Relaxed structures from a DFT study of these cases:
- WOCl4 adsorbed on a full inhibitor layer of butanethiol (bound by BuSH → C4H9S* + ½ H2; 6.1 per nm²) on bare W(110)
- the reaction WOCl4 → WOCl3* + Cl* at a full inhibitor layer of butanethiol (bound by BuSH → C4H9S* + ½ H2; 6.1 per nm²) on bare W(110)
- the reaction [C4H9S]* + WOCl4 → Cl* + [C4H9S]WOCl3 at a full inhibitor layer of butanethiol (bound by BuSH → C4H9S* + ½ H2; 6.1 per nm²) on bare W(110)
- WOCl4 adsorbed on a full inhibitor layer of butanethiol (bound by BuSH → C4H9S* + ½ H2; 6.1 per nm²), less one molecule per cell, on bare W(110)
- the reaction WOCl4 → WOCl3* + Cl* at a full inhibitor layer of butanethiol (bound by BuSH → C4H9S* + ½ H2; 6.1 per nm²), less one molecule per cell, on bare W(110)
- the reaction WOCl4 → WOCl4* (between the inhibitors) at a full inhibitor layer of butanethiol (bound by BuSH → C4H9S* + ½ H2; 6.1 per nm²), less one molecule per cell, on bare W(110)
- the reaction [C4H9S]* + WOCl4 → Cl* + [C4H9S]WOCl3 at a full inhibitor layer of butanethiol (bound by BuSH → C4H9S* + ½ H2; 6.1 per nm²), less one molecule per cell, on bare W(110)

They can include metastable forms and reference structures, such as a clean host or a free molecule. Learned potentials proposed many of the starting structures, and made any amorphous part.

A slab (C36Cl4H81OS9W85), relaxed in r2SCAN+rVV10 with the first 42 atoms held:
216
Lattice="12.9382 0 0 -5.9863 11.47 0 0 0 32.5" pbc="T T F"
W 3.862 0.273 6
W 11.586 0.819 6
W 6.373 1.365 6
W 1.159 1.912 6
W 8.883 2.458 6
W 3.669 3.004 6
W -1.545 3.55 6
W 6.179 4.096 6
W 0.965 4.643 6
W 8.69 5.189 6
W 3.476 5.735 6
W -1.738 6.281 6
W 5.986 6.827 6
W 0.772 7.374 6
W 8.497 7.92 6
W 3.283 8.466 6
W -1.931 9.012 6
W 5.793 9.558 6
W 0.579 10.104 6
W -4.635 10.651 6
W 3.09 11.197 6
W 0 0 8.235
W 7.724 0.546 8.235
W 2.51 1.092 8.235
W 10.235 1.639 8.235
W 5.021 2.185 8.235
W -0.193 2.731 8.235
W 7.531 3.277 8.235
W 2.317 3.823 8.235
W 10.042 4.37 8.235
W 4.828 4.916 8.235
W -0.386 5.462 8.235
W 7.338 6.008 8.235
W 2.124 6.554 8.235
W -3.09 7.101 8.235
W 4.635 7.647 8.235
W -0.579 8.193 8.235
W 7.145 8.739 8.235
W 1.931 9.285 8.235
W -3.283 9.832 8.235
W 4.441 10.378 8.235
W -0.772 10.924 8.235
W 8.842 2.484 10.441
W 3.687 2.996 10.449
W -1.738 6.295 10.45
W 8.483 7.928 10.404
W -4.604 10.637 10.425
W 3.883 0.264 10.465
W 11.578 0.828 10.463
W 6.37 1.342 10.457
W 1.146 1.888 10.495
W -1.559 3.554 10.509
W 6.151 4.095 10.456
W 0.959 4.625 10.477
W 8.676 5.194 10.465
W 3.479 5.735 10.516
W 5.97 6.802 10.512
W 0.766 7.36 10.498
W 3.317 8.442 10.465
W -1.904 9.015 10.474
W 5.784 9.561 10.5
W 0.587 10.09 10.486
W 3.115 11.223 10.466
W 1.996 9.338 12.542
W 2.572 1.074 12.629
W 7.485 3.307 12.622
W 2.235 3.746 12.616
W 7.283 5.991 12.635
W -3.09 7.131 12.557
W 7.213 8.736 12.584
W -3.252 9.775 12.603
W 7.667 0.522 12.674
W 10.039 1.785 12.661
W 5.008 2.156 12.651
W -0.281 2.595 12.712
W 10.016 4.481 12.706
W -0.38 5.354 12.692
W 2.137 6.522 12.697
W 4.496 10.463 12.658
W -5.818 11.342 12.705
W 4.739 4.864 12.818
W -0.594 8.161 12.82
W -0.757 10.893 12.799
W 4.68 7.654 12.951
O 1.212 8.019 13.89
S 11.483 0.752 14.236
S 0.687 3.999 14.428
S 9.003 3.269 14.525
S -1.803 6.586 14.469
S 6.657 7.459 14.531
S -4.213 11.207 14.515
S 3.673 6.212 14.606
S 4.421 3.181 14.713
Cl 3.83 9.321 14.753
W 1.029 9.676 15.037
Cl 7.844 0.49 15.077
S -1.106 10.566 15.291
H -3.682 7.196 15.716
H 6.12 4.51 15.836
H 9.965 1.134 15.932
H -2.374 8.389 15.887
H 7.971 8.948 15.891
C 11.041 1.012 16.027
H 0.722 1.238 16.041
H 2.456 1.553 15.961
H 6.416 2.788 16.036
C -2.642 7.335 15.999
C 1.705 0.768 16.075
C 5.646 3.555 16.076
H 8.444 4.967 16.102
C 7.063 8.386 16.115
H 11.489 1.984 16.236
C 9.158 4.142 16.184
C 1.078 4.345 16.201
H 10.168 4.549 16.17
H 1.151 5.434 16.21
H 6.237 9.095 16.2
H 2.075 3.914 16.319
H 4.638 7.626 16.274
H 5.918 0.986 16.392
C 4.219 6.629 16.364
Cl 0.299 7.846 16.45
H 5.019 5.918 16.532
C 5.062 0.366 16.626
H 4.17 0.981 16.555
H 4.833 10.522 16.869
H -0.886 4.221 17.095
H 2.298 7.16 17.128
C 5.354 11.454 17.094
H 3.962 4.176 17.232
H -3.174 10.79 17.201
H 6.418 11.248 17.171
H 0.086 2.765 17.282
H 7.957 2.756 17.326
C 0.131 3.856 17.276
H 8.153 6.987 17.338
Cl 2.143 10.069 17.277
C -4.076 11.392 17.314
H 9.674 2.482 17.415
C 8.923 3.263 17.398
C 4.858 3.571 17.377
H -1.36 6.276 17.379
H 6.433 6.745 17.362
C -2.318 6.799 17.381
C 7.201 7.515 17.351
H -4.887 10.669 17.401
C 3.186 6.628 17.461
H 4.492 2.565 17.585
H 2.874 5.618 17.722
H -3.07 6.073 17.675
H -0.229 10.232 17.877
C -0.761 11.175 17.993
H -1.598 8.687 18.071
H 9.736 0.698 18.314
C 10.809 0.527 18.426
H 5.989 5.077 18.42
C -2.264 7.906 18.431
H 4.001 8.351 18.411
H -1.732 10.93 18.418
H 6.947 0.857 18.53
H 2.827 1.46 18.507
H -3.253 8.359 18.538
C 1.974 0.776 18.579
H 1.084 1.413 18.619
H 11.273 1.5 18.624
C 5.598 4.073 18.607
C 0.629 4.344 18.638
H 0.656 5.438 18.629
C 7.083 8.324 18.639
H 7.806 9.142 18.627
C 9.009 4.021 18.724
H 8.266 4.823 18.743
C 3.703 7.342 18.707
H 6.097 8.789 18.67
H 6.465 3.439 18.789
H 1.668 4.015 18.764
H 9.983 4.51 18.788
C 6.004 0.549 18.995
H 4.594 6.844 19.103
H 5.45 1.46 19.237
H 1.749 7.947 19.385
H 4.477 10.146 19.488
C 5.029 11.079 19.619
H -1.235 4.177 19.741
H 3.842 4.731 19.702
H -0.735 7.047 19.695
C -0.195 3.855 19.819
C 4.713 4.089 19.846
C -1.767 7.401 19.779
C 2.632 7.442 19.785
H 6.082 10.838 19.772
H 7.934 2.522 19.894
H -0.19 2.764 19.89
C 8.843 3.125 19.947
H 8.308 7.055 19.902
C 7.305 7.488 19.891
H -3.067 10.766 19.875
C -3.923 11.445 19.874
H 9.683 2.436 20.046
H 6.59 6.665 19.956
H 0.9 10.351 20.043
H -4.816 10.838 20.027
H 4.345 3.085 20.081
H 2.327 6.454 20.141
H -2.373 6.57 20.153
C 0.309 11.241 20.271
H 10.645 0.083 20.532
H -1.785 8.191 20.533
H 2.987 8.01 20.648
H 2.163 0.637 20.736
H 5.254 4.454 20.722
H 0.2 4.249 20.757
H 7.195 8.094 20.794
H -0.618 10.916 20.753
H 8.795 3.722 20.861
H 6.85 0.373 20.994

A slab (C36Cl4H81OS9W85), relaxed in r2SCAN+rVV10 with the first 42 atoms held:
216
Lattice="12.9382 0 0 -5.9863 11.47 0 0 0 32.5" pbc="T T F"
W 3.862 0.273 6
W 11.586 0.819 6
W 6.373 1.365 6
W 1.159 1.912 6
W 8.883 2.458 6
W 3.669 3.004 6
W -1.545 3.55 6
W 6.179 4.096 6
W 0.965 4.643 6
W 8.69 5.189 6
W 3.476 5.735 6
W -1.738 6.281 6
W 5.986 6.827 6
W 0.772 7.374 6
W 8.497 7.92 6
W 3.283 8.466 6
W -1.931 9.012 6
W 5.793 9.558 6
W 0.579 10.104 6
W -4.635 10.651 6
W 3.09 11.197 6
W 0 0 8.235
W 7.724 0.546 8.235
W 2.51 1.092 8.235
W 10.235 1.639 8.235
W 5.021 2.185 8.235
W -0.193 2.731 8.235
W 7.531 3.277 8.235
W 2.317 3.823 8.235
W 10.042 4.37 8.235
W 4.828 4.916 8.235
W -0.386 5.462 8.235
W 7.338 6.008 8.235
W 2.124 6.554 8.235
W -3.09 7.101 8.235
W 4.635 7.647 8.235
W -0.579 8.193 8.235
W 7.145 8.739 8.235
W 1.931 9.285 8.235
W -3.283 9.832 8.235
W 4.441 10.378 8.235
W -0.772 10.924 8.235
W 8.843 2.482 10.445
W 3.69 2.996 10.445
W -1.74 6.293 10.449
W 8.484 7.931 10.402
W -4.601 10.633 10.415
W 3.882 0.261 10.47
W 11.582 0.827 10.461
W 6.37 1.341 10.461
W 1.149 1.889 10.489
W -1.567 3.55 10.521
W 6.15 4.096 10.453
W 0.961 4.625 10.471
W 8.675 5.192 10.469
W 3.48 5.736 10.515
W 5.969 6.804 10.51
W 0.766 7.36 10.497
W 3.318 8.445 10.465
W -1.897 9.014 10.474
W 5.786 9.561 10.499
W 0.585 10.09 10.492
W 3.117 11.228 10.475
W -3.096 7.149 12.547
W 1.998 9.331 12.544
W 2.566 1.065 12.611
W 7.476 3.311 12.618
W 2.236 3.741 12.607
W 7.277 5.992 12.632
W 7.211 8.734 12.585
W -3.249 9.778 12.613
W 7.66 0.507 12.682
W 10.001 1.817 12.702
W 5.005 2.151 12.652
W -0.277 2.591 12.704
W 10.014 4.512 12.737
W -0.364 5.358 12.681
W 2.139 6.513 12.695
W 4.499 10.465 12.654
W -5.827 11.344 12.678
W 4.743 4.866 12.817
W -0.597 8.16 12.819
W -0.758 10.891 12.827
W 4.682 7.656 12.945
O 1.208 8.01 13.881
S 11.521 0.803 14.198
S 0.7 3.998 14.425
S -1.898 6.411 14.448
S 8.99 3.217 14.5
S 6.659 7.456 14.541
S -4.229 11.109 14.484
S 3.679 6.215 14.599
S 4.416 3.189 14.711
Cl 3.812 9.324 14.75
W 0.992 9.642 15.041
Cl 7.904 0.439 15.083
S -1.104 10.59 15.38
H 9.169 6.999 15.725
H 3.068 1.141 15.817
H 1.399 1.624 15.782
H 6.186 4.429 15.835
C 2.057 0.768 15.938
H -2.471 8.211 15.87
H 8.038 8.916 15.876
C 11.615 1.112 16.013
C -2.727 7.155 15.993
H 11.208 2.12 16.101
H 6.343 2.683 16.056
C 5.641 3.514 16.082
C 7.093 8.418 16.099
H 6.312 9.18 16.128
H -0.257 1.158 16.195
C 9.194 3.889 16.228
C 1.138 4.357 16.188
H 8.561 4.782 16.209
H 1.222 5.444 16.181
H 4.656 7.645 16.237
H 2.132 3.913 16.289
H 10.235 4.213 16.268
C 4.23 6.652 16.343
Cl 0.223 7.761 16.39
H 5.03 5.94 16.522
H 6.204 0.708 16.684
H 4.493 1.074 16.742
H 9.87 0.119 16.802
C 5.218 0.273 16.806
H 5.31 10.597 16.793
C 10.946 0.147 16.962
H -0.813 4.26 17.103
H 2.317 7.228 17.103
C 1.826 0.02 17.236
H 4.02 4.292 17.239
H -3.507 10.611 17.248
H 7.809 2.644 17.323
H 0.139 2.805 17.305
C 0.201 3.893 17.282
Cl 1.995 9.999 17.297
H -5.183 11.098 17.253
H 9.449 2.073 17.363
C 8.845 2.978 17.392
C 4.856 3.609 17.382
H -1.398 6.142 17.358
C -2.371 6.634 17.373
C 3.196 6.681 17.438
H 8.046 6.99 17.405
C 7.152 7.617 17.387
H 6.306 6.938 17.463
H 4.392 2.645 17.599
H 2.864 5.679 17.706
H 9.839 5.889 17.689
H -1.641 8.519 18.048
H -0.328 10.056 18.051
C -0.85 11.008 18.135
C 11.266 0.556 18.404
H 3.083 1.286 18.44
H 6.124 5.006 18.428
C -2.318 7.75 18.412
H 4.045 8.393 18.384
H -1.882 10.781 18.398
C 2.071 0.875 18.479
H 11.091 1.63 18.527
H 1.4 1.738 18.464
H -3.302 8.214 18.503
H 7.943 9.262 18.534
H 12.334 0.415 18.586
C 5.643 4.038 18.611
C 0.707 4.395 18.636
H 0.707 5.489 18.628
C 7.142 8.525 18.614
H 6.208 9.094 18.623
C 9.068 3.72 18.713
H 10.094 4.099 18.73
H 8.423 4.605 18.73
C 3.736 7.387 18.679
H 6.449 3.326 18.789
H 1.755 4.092 18.75
H 6.805 0.604 18.933
H 4.626 6.874 19.056
C 5.794 0.335 19.257
H 3.403 11.426 19.317
H 5.255 1.274 19.425
H 1.792 7.986 19.393
H 4.632 10.181 19.354
C 4.473 11.257 19.442
H 3.953 4.835 19.72
H -0.813 6.899 19.709
C 1.891 0.118 19.791
C -0.09 3.879 19.825
H -1.129 4.208 19.782
C -1.845 7.255 19.771
C 2.686 7.489 19.778
H -3.451 10.706 19.834
H -0.089 2.786 19.864
C 4.766 4.12 19.855
H 8.225 7.184 19.931
C 7.29 7.75 19.917
H -5.124 11.245 19.923
H 7.862 2.393 19.958
C 8.831 2.896 19.971
H 9.593 2.128 20.093
H 4.315 3.15 20.08
H -2.46 6.428 20.139
H 2.394 6.501 20.145
H 6.472 7.039 20.053
H 0.458 10.091 20.397
H 10.743 0.084 20.455
H -1.875 8.051 20.518
H 2.14 0.753 20.644
H 3.055 8.064 20.63
C -0.115 11.009 20.552
H 5.34 4.429 20.731
H 0.33 4.247 20.763
H 7.295 8.421 20.779
H 8.862 3.534 20.857
H -1.111 10.726 20.904
H 6.356 0.109 21.348

A slab (C36H81S9W84), relaxed in r2SCAN+rVV10 with the first 42 atoms held:
210
Lattice="12.9382 0 0 -5.9863 11.47 0 0 0 27.5" pbc="T T F"
W 3.862 0.273 6
W 11.586 0.819 6
W 6.373 1.365 6
W 1.159 1.912 6
W 8.883 2.458 6
W 3.669 3.004 6
W -1.545 3.55 6
W 6.179 4.096 6
W 0.965 4.643 6
W 8.69 5.189 6
W 3.476 5.735 6
W -1.738 6.281 6
W 5.986 6.827 6
W 0.772 7.374 6
W 8.497 7.92 6
W 3.283 8.466 6
W -1.931 9.012 6
W 5.793 9.558 6
W 0.579 10.104 6
W -4.635 10.651 6
W 3.09 11.197 6
W 0 0 8.235
W 7.724 0.546 8.235
W 2.51 1.092 8.235
W 10.235 1.639 8.235
W 5.021 2.185 8.235
W -0.193 2.731 8.235
W 7.531 3.277 8.235
W 2.317 3.823 8.235
W 10.042 4.37 8.235
W 4.828 4.916 8.235
W -0.386 5.462 8.235
W 7.338 6.008 8.235
W 2.124 6.554 8.235
W -3.09 7.101 8.235
W 4.635 7.647 8.235
W -0.579 8.193 8.235
W 7.145 8.739 8.235
W 1.931 9.285 8.235
W -3.283 9.832 8.235
W 4.441 10.378 8.235
W -0.772 10.924 8.235
W 3.693 2.996 10.434
W 8.477 7.933 10.418
W -4.623 10.652 10.446
W 3.866 0.279 10.461
W 11.586 0.82 10.475
W 6.39 1.35 10.451
W 1.158 1.903 10.479
W 8.886 2.486 10.464
W -1.552 3.565 10.522
W 6.165 4.101 10.463
W 0.981 4.639 10.47
W 8.693 5.184 10.476
W 3.476 5.745 10.496
W -1.739 6.291 10.464
W 5.977 6.826 10.484
W 0.745 7.35 10.479
W 3.265 8.453 10.485
W -1.916 9.008 10.473
W 5.783 9.565 10.494
W 0.576 10.086 10.473
W 3.105 11.219 10.479
W 7.705 0.517 12.596
W 2.518 1.104 12.615
W -0.219 2.699 12.636
W 7.517 3.282 12.624
W 2.308 3.801 12.614
W 7.32 5.99 12.637
W -3.097 7.138 12.563
W 7.17 8.741 12.597
W 1.929 9.288 12.595
W -3.318 9.804 12.62
W 5.011 2.15 12.669
W 4.836 4.862 12.68
W 2.138 6.584 12.707
W 4.366 10.284 12.664
W -0.747 10.953 12.662
W 6.957 11.456 12.741
W 10.242 1.667 12.779
W 10.021 4.387 12.761
W -0.34 5.504 12.752
W 4.648 7.605 12.809
W -0.565 8.233 12.776
S 11.229 0.184 14.422
S 0.745 4.043 14.419
S -2.028 6.148 14.428
S 8.975 2.895 14.523
S 6.548 7.392 14.512
S -4.179 11.11 14.505
S 4.414 3.391 14.657
S 3.418 6.634 14.747
S -0.862 9.714 14.768
H 0.676 11.374 15.522
H 3.042 8.895 15.552
H 3.685 0.635 15.651
H 1.415 9.777 15.656
H 6.356 4.398 15.753
H -2.414 7.998 15.843
H 8.209 8.561 15.836
C 2.625 0.575 15.913
H 2.209 1.585 15.895
C 0.508 10.346 15.86
C 5.64 3.625 16.046
C 3.41 7.975 16.011
C 7.161 8.314 16.018
H 6.593 9.248 16.018
H 6.162 2.669 16.137
C 9.395 3.727 16.147
H 10.473 3.895 16.112
H 8.885 4.69 16.07
C -2.431 6.93 16.076
H -0.219 0.515 16.222
C 11.638 0.647 16.164
H 11.418 1.715 16.211
H 2.249 4.418 16.2
C 1.159 4.479 16.176
H 9.475 6.618 16.236
H 4.468 8.138 16.23
H 0.867 5.525 16.26
H 0.814 2.575 17.128
H 4.39 4.963 17.145
H -0.543 6.99 17.09
H 1.587 7.628 17.103
H 5.138 10.27 17.144
H 3.849 11.447 17.124
H -0.564 3.653 17.183
H -3.133 10.332 17.175
C -3.597 11.325 17.225
C 4.932 11.339 17.243
C 0.529 3.624 17.253
C 4.859 3.983 17.297
C -1.556 6.61 17.262
H 7.599 6.621 17.271
H 5.931 7.133 17.341
C 6.959 7.513 17.29
C 2.669 7.559 17.268
C 0.117 10.324 17.333
H 9.419 1.991 17.423
H 7.889 2.841 17.395
C 8.971 2.987 17.396
H 4.036 3.266 17.417
H -1.479 5.53 17.408
H -0.967 10.453 17.424
H -4.669 11.145 17.374
H 2.878 6.505 17.485
H 6.44 0.926 17.733
H 0.344 9.347 17.776
H 1.885 11.416 17.911
C 0.809 11.434 18.12
H 4.005 0.814 18.283
H 2.872 9.451 18.273
C 2.934 0.628 18.423
H -2.093 8.344 18.415
H 2.463 1.617 18.455
H 6.523 4.695 18.465
C -2.148 7.254 18.517
C 7.262 8.338 18.538
C 3.081 8.396 18.472
H 8.283 8.726 18.48
H 6.61 9.219 18.546
C 11.369 0.375 18.614
C 9.39 3.777 18.635
H 10.478 3.911 18.611
C 5.682 4.001 18.577
C 0.981 4.128 18.625
H 8.966 4.787 18.572
H -3.213 7.007 18.566
H 4.169 8.321 18.584
H 12.455 0.243 18.695
H 11.204 1.456 18.662
H 6.119 3.009 18.736
H 2.075 4.105 18.661
H 0.702 5.182 18.724
H 4.375 5.359 19.647
C 0.575 11.354 19.621
H 0.694 2.28 19.732
H 1.326 8.118 19.707
H -2.795 10.393 19.741
H 3.612 11.265 19.733
C -3.294 11.367 19.737
C 0.412 3.334 19.793
H -0.68 3.377 19.811
C 4.852 4.386 19.794
C -1.477 6.813 19.809
H -0.407 7.026 19.796
C 7.073 7.551 19.827
C 2.406 7.969 19.765
H 4.932 10.104 19.837
C 4.699 11.17 19.795
H 7.728 6.674 19.855
H 6.045 7.19 19.92
H -4.361 11.186 19.893
H -0.492 11.363 19.854
H 9.39 2.123 20.039
H 7.903 3.07 20.047
C 8.989 3.135 19.955
H 4.058 3.654 19.97
H -1.595 5.737 19.962
H 2.58 6.909 19.97
H 0.993 10.433 20.034
H 7.025 0.723 20.145
H 3.063 0.466 20.593
H 2.771 8.542 20.621
H 11.006 0.149 20.738
H 0.773 3.723 20.747
H 5.459 4.445 20.7
H -1.908 7.323 20.674
H 7.296 8.16 20.706
H 9.36 3.713 20.804

A slab (C36Cl4H81OS9W85), relaxed in r2SCAN+rVV10 with the first 42 atoms held:
216
Lattice="12.9382 0 0 -5.9863 11.47 0 0 0 32.5" pbc="T T F"
W 3.862 0.273 6
W 11.586 0.819 6
W 6.373 1.365 6
W 1.159 1.912 6
W 8.883 2.458 6
W 3.669 3.004 6
W -1.545 3.55 6
W 6.179 4.096 6
W 0.965 4.643 6
W 8.69 5.189 6
W 3.476 5.735 6
W -1.738 6.281 6
W 5.986 6.827 6
W 0.772 7.374 6
W 8.497 7.92 6
W 3.283 8.466 6
W -1.931 9.012 6
W 5.793 9.558 6
W 0.579 10.104 6
W -4.635 10.651 6
W 3.09 11.197 6
W 0 0 8.235
W 7.724 0.546 8.235
W 2.51 1.092 8.235
W 10.235 1.639 8.235
W 5.021 2.185 8.235
W -0.193 2.731 8.235
W 7.531 3.277 8.235
W 2.317 3.823 8.235
W 10.042 4.37 8.235
W 4.828 4.916 8.235
W -0.386 5.462 8.235
W 7.338 6.008 8.235
W 2.124 6.554 8.235
W -3.09 7.101 8.235
W 4.635 7.647 8.235
W -0.579 8.193 8.235
W 7.145 8.739 8.235
W 1.931 9.285 8.235
W -3.283 9.832 8.235
W 4.441 10.378 8.235
W -0.772 10.924 8.235
W 8.882 2.453 10.421
W 3.678 2.998 10.442
W -1.744 6.304 10.419
W 0.57 10.11 10.448
W 3.848 0.273 10.45
W 11.598 0.803 10.467
W 6.375 1.346 10.458
W 1.146 1.939 10.462
W -1.552 3.539 10.493
W 6.169 4.096 10.473
W 0.969 4.649 10.469
W 8.702 5.197 10.497
W 3.462 5.715 10.495
W 5.999 6.827 10.495
W 0.791 7.383 10.487
W 8.491 7.921 10.486
W 3.272 8.464 10.496
W -1.927 9.009 10.484
W 5.784 9.543 10.477
W -4.641 10.619 10.457
W 3.093 11.198 10.479
W 12.924 0.023 12.578
W 7.741 0.564 12.594
W 2.511 1.056 12.605
W 5.017 2.17 12.593
W 10.068 4.362 12.608
W -0.468 5.469 12.561
W 7.365 5.994 12.603
W 4.62 7.594 12.647
W -3.319 9.822 12.581
W 10.243 1.631 12.708
W -0.127 2.792 12.744
W 7.541 3.187 12.666
W 2.402 3.759 12.702
W 4.836 4.874 12.748
W 2.088 6.517 12.746
W -0.575 8.227 12.651
W 1.878 9.246 12.738
W 4.41 10.373 12.737
W -3.045 7.109 12.805
W -0.8 10.945 12.76
W 7.032 8.76 12.932
S 0.876 4.653 14.349
S 11.96 1.276 14.389
S 9.102 2.758 14.495
Cl 6.709 4.644 14.464
S 8.211 7.262 14.469
S 0.893 10.842 14.507
S -2.684 11.205 14.47
S 4.063 3.225 14.572
S -1.389 7.322 14.738
S 2.706 7.993 14.668
O 4.171 10.404 14.734
W 5.072 8.819 14.972
H 9.981 4.971 15.317
Cl 7.204 9.891 15.329
H 7.027 1.49 15.642
C 9.88 3.968 15.739
H 1.723 0.91 15.776
H 10.882 3.572 15.892
Cl 4.979 6.564 15.861
C 7.25 0.472 15.964
H -0.822 9.35 15.963
H 8.33 0.374 16.096
C 2.699 0.525 16.07
C 1.118 5.19 16.12
H 0.596 6.146 16.099
H 0.836 8.437 16.084
C -1.557 8.563 16.137
H -2.531 9.032 16.055
C 12.131 1.327 16.233
H 3.366 1.376 16.165
H 2.192 5.355 16.18
C 4.788 3.281 16.35
H 5.713 3.844 16.268
C 8.549 7.19 16.338
C 1.9 8.458 16.293
H 2.234 9.495 16.347
H -0.049 0.566 16.406
H -0.377 2.302 16.42
H 9.324 6.43 16.381
H 5.049 2.233 16.504
H -3.927 8.163 16.46
H 10.459 0.117 16.831
H 8.155 4.561 16.875
C 9.016 3.902 16.991
H 5.411 0.265 17.06
C 10.955 1.037 17.137
H 10.226 1.842 17.115
H 8.594 2.895 17.083
H 1.06 3.305 17.142
H -0.493 4.144 17.063
C 6.481 0.074 17.204
C 0.581 4.286 17.209
H 6.655 7.7 17.212
H 3.726 4.873 17.312
H -4.077 10.401 17.284
C 7.493 7.043 17.404
C -1.33 7.825 17.449
H 0.596 10.472 17.387
C -3.33 11.198 17.35
C 3.973 3.827 17.496
H 7.086 6.032 17.45
H -1.932 6.911 17.454
H -0.293 7.484 17.487
Cl 4.957 9.314 17.488
H -2.366 10.726 17.53
H 3.041 3.273 17.623
H 3.336 7.468 17.559
C 2.285 7.749 17.574
H 1.708 6.843 17.697
H 6.87 1.913 18.24
H 10.207 5.228 18.217
H 1.433 1.238 18.273
C 9.765 4.227 18.278
C 6.999 0.841 18.415
H 10.606 3.534 18.377
H 12.223 0.018 18.517
C 2.317 0.645 18.528
H 8.077 0.673 18.493
C 11.535 0.867 18.546
H 5.777 4.225 18.588
C 0.809 4.858 18.612
H 2.531 9.611 18.61
H 3.136 1.359 18.671
H 1.863 5.113 18.727
H 0.253 5.793 18.708
H 8.323 8.514 18.713
C -1.63 8.608 18.723
H -2.672 8.924 18.713
H -0.806 1.75 18.793
C 4.808 3.746 18.777
C 8.03 7.462 18.774
C 2.038 8.65 18.784
H -1.035 9.526 18.75
H 0.969 8.855 18.881
H 5.026 2.698 19.002
H 8.929 6.9 19.046
H 8.037 4.825 19.443
H 3.956 11.187 19.442
C 8.872 4.127 19.507
C 10.509 0.628 19.64
H 8.451 3.123 19.601
H 6.108 7.96 19.611
C 6.327 0.44 19.721
H 5.238 0.528 19.653
H 9.809 1.462 19.726
H 0.935 2.977 19.697
H -0.667 3.718 19.738
C 0.403 3.93 19.748
H -4.753 10.656 19.712
H 3.948 5.454 19.795
C -3.926 11.362 19.826
H 6.59 6.295 19.919
C 6.96 7.321 19.85
C 4.151 4.398 19.984
H -1.925 6.852 19.967
C -1.369 7.794 19.985
H 3.65 7.902 20.004
H 0.572 10.875 19.979
H -0.311 7.55 20.095
C 2.569 8.042 20.074
H -3.045 10.797 20.139
H 3.207 3.909 20.235
H 2.115 7.068 20.276
H 9.422 4.347 20.424
H 6.659 1.071 20.549
H 11.001 0.509 20.609
H 1.801 0.579 20.635
H 0.638 4.389 20.711
H 7.345 7.604 20.833
H 4.799 4.337 20.861
H -1.677 8.342 20.879
H 2.367 8.687 20.933
